{"formula": "W2Mo3(110) surface", "sg": "I4/mmm", "case": "8.9 Å film", "xc": "r2SCAN meta-GGA", "electronic density of states near the Fermi level (within about 0.2 eV) [states/eV per atom]": 0.752}